[DFT-PBE] Zn₆SeSTe₄ (C222, No. 21): mean atomic volume = 26.8 Å³ per atom